Calculated properties

Formula & Space group & System & Functional & Remark & Substitutional energy [eV] \\
\hline
Mg2C3 & C2/m & Sb substituting for Mg, 1 in 24 & WC & doubtful: it includes the strain energy of another functional's geometry & 4.19 \\
Cd2SnO4 & Pbam & Co substituting for Sn, 1 in 4 & HSE06 & doubtful: two programs disagree under PBEsol & 2.94 \\
Ti$_{4}$RuAlN$_{2}$ & No. 187 & substitutional iridium on the ruthenium site (Ir$_{\mathrm{Ru}}$), substituted fraction x = 1/4 & HSE06 & - & -0.79 \\
Ta3TeI7 & P63mc & Br substituting for I (site 2 of 3), 1 in 28 & HSE06+D3(BJ) & doubtful: it includes the strain energy of another functional's geometry & -0.42 \\
Rh$_{2}$Pt$_{9}$Au & No. 123 & substitutional cobalt on the rhodium site (Co$_{\mathrm{Rh}}$), substituted fraction x = 1/4 & r2SCAN & - & -0.50 \\
gasparite-(La) (lanthanum arsenate) & - & substitutional silicon on the arsenic site (Si$_{\mathrm{As}}$), substituted fraction x = 1/4 & MACE-MPA-0 (machine-learned potential) & - & -2.89 \\
BaCaZnIn & F-43m & Na substituting for Ca, 1 in 8 & r2SCAN & doubtful & 0.85 \\
La$_{3}$InO$_{6}$ & No. 36 & substitutional iron on the indium site (Fe$_{\mathrm{In}}$), substituted fraction x = 1/4 & r2SCAN & - & -0.16 \\
mullite-type Bi$_{2}$Al$_{4}$O$_{9}$ & - & substitutional germanium on the oxygen site (Ge$_{\mathrm{O}}$) (site 3 of 4), substituted fraction x = 1/18 & MACE-MPA-0 (machine-learned potential) & - & 8.55 \\
KNaC$_{2}$ & No. 62 & substitutional cesium on the potassium site (Cs$_{\mathrm{K}}$), substituted fraction x = 1/8 & r2SCAN+D4 & - & 0.33 \\
CsHS2O7 & P-1 & P substituting for O (site 7 of 7), 1 in 28 & PBEsol & - & 3.72 \\
Pb$_{7}$S$_{5}$Se$_{2}$ & No. 12 & substitutional gold on the lead site (Au$_{\mathrm{Pb}}$) (site 4 of 4), substituted fraction x = 1/21 & r2SCAN+SOC & doubtful: it includes the strain energy of another functional's geometry & 1.87 \\
WAlO$_{4}$ & No. 65 & substitutional lanthanum on the tungsten site (La$_{\mathrm{W}}$), substituted fraction x = 1/4 & PBEsol & - & -1.78 \\
fluorite-type PtSn$_{2}$ & - & substitutional niobium on the tin site (Nb$_{\mathrm{Sn}}$), substituted fraction x = 1/16 & r2SCAN+rVV10+SOC & doubtful & 0.04 \\
Ti$_{3}$TaGa$_{2}$N$_{2}$ & No. 156 & substitutional iron on the gallium site (Fe$_{\mathrm{Ga}}$) (next to 6 Ga and 6 Ti), substituted fraction x = 1/8 & HSE06 & - & 1.02 \\
YCu$_{4}$Ga & No. 65 & substitutional indium on the gallium site (In$_{\mathrm{Ga}}$), substituted fraction x = 1/6 & HSE06 & - & 0.57 \\
Mo7Cr & R-3m & W substituting for Cr, 1 in 4 & r2SCAN+rVV10 & - & -0.57 \\
TiCoNiZn & No. 216 & substitutional platinum on the cobalt site (Pt$_{\mathrm{Co}}$), substituted fraction x = 1/8 & LDA & doubtful: it includes the strain energy of another functional's geometry & -0.65 \\
Ta$_{3}$Mo$_{2}$ & No. 166 & substitutional zirconium on the tantalum site (Zr$_{\mathrm{Ta}}$) (next to 7 Mo and 7 Ta), substituted fraction x = 1/21 & HSE06 & doubtful: it includes the strain energy of another functional's geometry & 0.77 \\
CaPtGeSi$_{2}$ & No. 107 & substitutional arsenic on the germanium site (As$_{\mathrm{Ge}}$), substituted fraction x = 1/9 & r2SCAN & - & -0.17 \\
LiFeAl$_{2}$O$_{6}$ & No. 12 & substitutional manganese on the iron site (Mn$_{\mathrm{Fe}}$), substituted fraction x = 1/5 & r2SCAN & not the ground state; doubtful: two programs disagree under PBEsol & -0.92 \\
beryllium diphosphide (BeP$_{2}$) & No. 15 & substitutional gold on the phosphorus site (Au$_{\mathrm{P}}$) (site 4 of 5), substituted fraction x = 1/32 & HSE06 & - & 1.74 \\
CdHgZnS$_{3}$ & No. 25 & substitutional gold on the zinc site (Au$_{\mathrm{Zn}}$) (site 2 of 2), substituted fraction x = 1/4 & PET-OMat-S (machine-learned potential) & - & 2.30 \\
Ag5Pb2O6 & P-31m & Cd substituting for Ag (3-fold site), 1 in 10 & LDA & doubtful: it includes the strain energy of another functional's geometry & -0.92 \\